Calculated properties

| Crystal | Space group | Functional | Magnetocrystalline anisotropy energy per unit volume [MJ/m³] | Magnetic anisotropy ΔE [meV per magnetic atom] |
|---|---|---|---|---|
| Na3MnRh3S8 | R-3m | r²SCAN + spin-orbit coupling | 0.014 | 0.024 |